formula  system  theory  remark  result
Zr(MeCp)2Me(OMe) adsorbed on hydroxylated α-Al2O3(0001), with 15.3 bridging OH per nm²  molecular adsorption, coverage 0.73 nm⁻²  HSE06-D3//r2SCAN+rVV10  not checked against measurements  adsorption energy (negative if bound) -1.15 eV
NbI3* on Si-terminated NbSi2(10-12)  -  r2SCAN+rVV10//rev-vdW-DF2  the same calculation in rev-vdW-DF2 missed its lab check; the surface itself rearranges  adsorption energy E_ads (negative = bound) -5.14 eV; formation energy, ΔE_form, using solid Nb, HI gas and H2 gas as references -5.75 eV
Ni(EtCp)2 adsorbed on Al/Ni-terminated NiAl(110) precovered with 12.2 Al per nm²  periodic surface cell of 1.64 square nanometres  r2SCAN+rVV10//rev-vdW-DF2  the same calculation in rev-vdW-DF2 missed its lab check on clean surfaces  adsorption energy E_ads (negative = bound) -1.37 eV
SiH3Cl adsorbed on the amorphous HfO2 surface carrying 6.7 OH per square nanometre  molecular adsorption, coverage 0.84 nm⁻²  ωB97M-V//r2SCAN+rVV10  not checked against measurements; one small patch, and a learned potential made the glass; at best metastable, as a reacted form is lower in r2SCAN+rVV10  adsorption energy (negative if bound) -0.63 eV
Co(0001) with adsorbed BH3 and no other surface species or termination layer  molecular adsorption, coverage 1.19 nm⁻²  rev-vdW-DF2  the same calculation in r2SCAN+rVV10 missed its lab check; counts from the monomer, though the vapour can be largely dimers  adsorption energy (negative if bound) -2.32 eV
In(acac)3 adsorbed on α-cristobalite SiO2(101) with 4.9 single silanols per nm²  molecular adsorption, coverage 0.61 nm⁻²  rev-vdW-DF2//r2SCAN+rVV10  the same calculation in r2SCAN+rVV10 missed its lab check  adsorption energy (negative if bound) -1.35 eV
SiH3Cl adsorbed on Mo/Si-terminated tetragonal MoSi2(110)  -  r2SCAN+rVV10//rev-vdW-DF2  the same calculation in rev-vdW-DF2 missed its lab check  adsorption energy E_ads (negative = bound) -1.63 eV; formation energy relative to SiH4(g), HCl(g) and H2(g) -2.42 eV
CO2 adsorbed on Ni-terminated δ-Ni2Si(100) (axes b < a < c)  -  r2SCAN+rVV10//rev-vdW-DF2  the same calculation in rev-vdW-DF2 missed its lab check  adsorption energy E_ads (negative = bound) -0.65 eV; formation energy relative to H2O(g), CH4(g) and H2(g) 1.67 eV
AlMe2Cl adsorbed on hydroxylated bixbyite Y2O3(111), with 3.1 bridging OH per nm²  molecular adsorption, coverage 0.52 nm⁻²  ωB97M-V//r2SCAN+rVV10  not checked against measurements; counts from the monomer, though the vapour can be largely dimers  adsorption energy (negative if bound) -3.42 eV
Al(C2H5)2Cl adsorbed on Al/Ir-terminated IrAl(110)  -  optB88-vdW//rev-vdW-DF2  the same calculation in rev-vdW-DF2 missed its lab check  adsorption energy E_ads (negative = bound) -2.08 eV; formation energy relative to Al(s), CH4(g), HCl(g) and H2(g) -0.58 eV
β-Si3N4(0001) surface bearing 6.0 NH2 and 6.0 NH per nm², with adsorbed SiF4  molecular adsorption, coverage 0.67 nm⁻²  r2SCAN+rVV10  not checked against measurements  adsorption energy (negative if bound) -0.80 eV
CoI2* on Si-terminated CoSi2(111)  -  RPBE//rev-vdW-DF2  the same calculation in rev-vdW-DF2 missed its lab check  adsorption energy E_ads (negative = bound) -2.62 eV; formation energy, ΔE_form, using solid Co, HI gas and H2 gas as references -2.13 eV